With r²SCAN, we obtain for Lu<sub>2</sub>ZnO<sub>4</sub> (C2/m) an elastic stiffness C46 of -12.4 GPa.
With r²SCAN, we obtain for Re<sub>6</sub>P<sub>13</sub> (R-3) an elastic stiffness C15 of -5.6 GPa.
Calculations on Cu3S2F2 (P21/c) with r²SCAN yield an elastic stiffness C11 of 45.1 GPa, an elastic stiffness C12 of 37.3 GPa, an elastic stiffness C13 of 49.6 GPa, an elastic stiffness C22 of 99.1 GPa, an elastic stiffness C23 of 62.4 GPa and an elastic stiffness C33 of 197 GPa.
With r2SCAN+rVV10, we obtain for ZnCN3H6I3 (P1) an elastic stiffness C45 of -0.1 GPa, an elastic stiffness C46 of -0.3 GPa and an elastic stiffness C56 of -0.6 GPa.
Calculations on Sc<sub>3</sub>Te<sub>4</sub> (C2/m) with r2SCAN+rVV10 yield an elastic stiffness C11 of 89.8 GPa, an elastic stiffness C12 of 29.3 GPa, an elastic stiffness C13 of 33.0 GPa, an elastic stiffness C22 of 87.3 GPa, an elastic stiffness C23 of 30.6 GPa and an elastic stiffness C33 of 87.5 GPa.
With r²SCAN, we obtain for Ca3Pd4Al7 (C2/m) an elastic stiffness C46 of 1.2 GPa.
With r²SCAN, we obtain for Ti<sub>5</sub>Ru<sub>4</sub>In (P4/mmm) an elastic stiffness C11 of 381 GPa, an elastic stiffness C12 of 85.0 GPa, an elastic stiffness C13 of 132 GPa, an elastic stiffness C33 of 205 GPa, an elastic stiffness C44 of 93.7 GPa and an elastic stiffness C66 of 89.7 GPa.
Calculations on K<sub>2</sub>Ag<sub>2</sub>GeSe<sub>4</sub> (Fddd) with r2SCAN+rVV10 yield an elastic stiffness C11 of 48.4 GPa, an elastic stiffness C12 of 17.8 GPa, an elastic stiffness C13 of 24.5 GPa, an elastic stiffness C22 of 35.9 GPa, an elastic stiffness C23 of 18.4 GPa and an elastic stiffness C33 of 44.0 GPa.
With r²SCAN, we obtain for HfRhZn (Cmcm) an elastic stiffness C11 of 259 GPa, an elastic stiffness C12 of 132 GPa, an elastic stiffness C13 of 125 GPa, an elastic stiffness C22 of 224 GPa, an elastic stiffness C23 of 119 GPa and an elastic stiffness C33 of 265 GPa.
Calculations on Y2Al2Sn (Cmmm) with r²SCAN yield an elastic stiffness C44 of 38.8 GPa, an elastic stiffness C55 of 70.4 GPa and an elastic stiffness C66 of 60.8 GPa.
Calculations on Ho<sub>2</sub>NiB<sub>4</sub>O<sub>10</sub> (P2<sub>1</sub>/c) with r2SCAN+U yield an elastic stiffness C46 of 0.0 GPa.
Calculations on Nb2MnNi3 (P63/mmc) with r²SCAN yield an elastic stiffness C11 of 343 GPa, an elastic stiffness C12 of 108 GPa, an elastic stiffness C13 of 130 GPa, an elastic stiffness C33 of 342 GPa and an elastic stiffness C44 of 92.4 GPa.